DFT results

Calculations on the reaction H* + H* → H2(g) (recombinative desorption) at the two atoms of one dimer (Ge-H and Sn-H) on H-covered Ge(001)-2×1 (2.56 nm² cell) with transition-state theory on RPBE//r2SCAN+rVV10 (remark: r2SCAN+rVV10 missed its lab check on barriers; a higher saddle may lie on the way; the surface rearranged as it relaxed) yield a log10 of k in 1/s for the activated step at a temperature of 300 °C of 0.0, a log10 of k in 1/s for the activated step at a temperature of 400 °C of 2.0 and a log10 of k in 1/s for the activated step at a temperature of 500 °C of 3.5.

Calculations on As on N's site next to interstitial H in wurtzite GaN [P63mc] (net spin 1 μB at charge 0 and 0 μB at charge -1, in a metastable form at charge 0) with HSE (remark: one charge is never the lowest (negative U); such values missed their lab check) yield a Franck–Condon shift dFC in charge state 0, from the geometry of charge state -1 of 0.53 eV, a Huang-Rhys parameter for charge state 0, from the relaxed geometry of charge state -1 of 13, a ħω_eff, charge state q = 0, along the 0/-1 configuration coordinate of 34 meV, a Franck–Condon shift dFC in charge state -1, from the geometry of charge state 0 of 0.88 eV, a Huang-Rhys parameter for charge state -1, from the relaxed geometry of charge state 0 of 18 and a ħω_eff, charge state q = -1, along the 0/-1 configuration coordinate of 45 meV.

Calculations on the isolated neutral Au–Au diatomic system (lowest electronic state found, classical scattering by the repulsive part of the potential, Au striking Au at rest, by laboratory energy) with scalar-relativistic r2SCAN (remark: not checked against measurements) yield a nuclear contribution to the stopping cross section at 200 eV of 593 eV Å², a nuclear contribution to the stopping cross section at 600 eV of 1190 eV Å², a nuclear contribution to the stopping cross section at 2000 eV of 2340 eV Å² and a nuclear contribution to the stopping cross section at 6000 eV of 4090 eV Å².

Calculations on carbon adatom layer on the Ti5Si3(0001) surface exposing both silicon and titanium (slab cell with a surface area of 1.44 nm²) with rev-vdW-DF2 (remark: the surface itself rearranges) yield a work function at an adsorbate density of 4.9 nm⁻² of 4.67 eV, an average net Bader charge on each adsorbate at 4.9 nm^-2 of -2.12 e, a work function at an adsorbate density of 6.3 nm⁻² of 4.70 eV, an average net Bader charge on each adsorbate at 6.3 nm^-2 of -2.15 e, a work function at an adsorbate density of 10.4 nm⁻² of 4.78 eV and an average net Bader charge on each adsorbate at 10.4 nm^-2 of -2.11 e.

With vdW-DF2, we obtain for AlMeCl2 adsorbed on TiN(111), with a full layer of NH in the places of the next N (coverage 1.08 per nm², intact) (remark: not checked against measurements; an idealized termination; counts from the monomer, though the vapour can be largely dimers) an adsorption energy (negative if bound) of -1.11 eV.

With r2SCAN+rVV10, we obtain for a free-standing (001) film of 8 cation layers cut from polar orthorhombic (Pca21) Hf0.5Zr0.5O2 (polar axis c, Hf and Zr in alternate planes, with 2 H2O taken up on each face and 1 × (H⁺ taken off on the positive face and H⁺ added on the negative face) per 26 Å² cell) (remark: the same calculation in HSE06 missed its lab check; sensitive to the arrangement of H; the k-mesh can miss a band edge) an IP (bulk VBM, P⁺ surface) of 6.10 eV and an ionisation energy from the bulk band edge (polarisation's negative face) of 5.39 eV.

Calculations on the gas-phase reaction Sn(NHtBu)4 → Sn(NHtBu)3 + NHtBu with a collision-limit estimate on PBE0-D3(BJ) (remark: not checked against measurements) yield a common logarithm of an upper bound on the high-pressure-limit rate constant in s⁻¹ at 200 °C of -7.2, a common logarithm of an upper bound on the high-pressure-limit rate constant in s⁻¹ at 300 °C of -2.3 and a common logarithm of an upper bound on the high-pressure-limit rate constant in s⁻¹ at 400 °C of 1.2.

With r²SCAN, we obtain for a Ga atom (bonded to 5 O; 2.51 Å from the defect) at an O vacancy holding one H (charge +1; as H on metal; the missing O was bonded to 1 In, 1 Ga and 1 Zn; nearest metals Zn at 1.7 Å, In at 2.1 Å, Ga at 2.5 Å, Ga at 3.0 Å and Zn at 3.6 Å) in a-In–Ga–Zn–O with cation ratio In:Ga:Zn = 2:1:1 (remark: not checked against measurements; a learned potential made the glass; includes a lasting rearrangement of the glass; without the cell's charged background, about 0.2 eV higher per unit of positive charge; with the core hole its sign may differ) a Ga 1s XPS binding energy shift (initial-state approximation) referenced to the mean of all Ga sites in the defect-free film of 0.47 eV and a Ga 1s binding energy shift in the initial-state approximation, relative to the same atom without the defect of 0.30 eV.